Computed values

[r2SCAN + T-matrix and Boltzmann transport] 4H-SiC in P63mc, Zn on Si's site, 4H polytype, hexagonal (h) Si site, neutral, 2 unpaired electrons, 1e20 defects/cm³ (remark: this method missed its lab check; leaves out scattering by the defect's spin or reorientation; rough, as its electronic state depends on the k-points): mean rate of pure mass-difference scattering of phonons by defects at 2 THz = 0.14 ns⁻¹, mean rate of pure mass-difference scattering of phonons by defects at 3 THz = 0.85 ns⁻¹, mean rate of pure mass-difference scattering of phonons by defects at 4 THz = 3.6 ns⁻¹, mean rate of pure mass-difference scattering of phonons by defects at 6 THz = 56 ns⁻¹, mean rate of pure mass-difference scattering of phonons by defects at 8 THz = 130 ns⁻¹, mean rate of pure mass-difference scattering of phonons by defects at 12 THz = 53 ns⁻¹